- LaY2Sb2 (#127): r²SCAN+rVV10 log moment slope with log volume 1.15, hydrostatic bulk modulus 62.5 GPa
- Bi3O2F5 (#62): r²SCAN shifted to the HSE06 gap with spin–orbit coupling refractive index at long wavelengths 2.04, electronic permittivity 4.18, refractive index at 589 nm 2.10, birefringence at long wavelengths 0.046, birefringence at 589 nm 0.051, Abbe number 25